Calculations on CsAg3TiS4 (P-43m) with r2SCAN+rVV10 yield a total (electronic + ionic) dielectric constant of 5.9.
Calculations on half-Heusler NbFeSb with DFT-r2SCAN yield a total (electronic + ionic) dielectric constant of 40.9.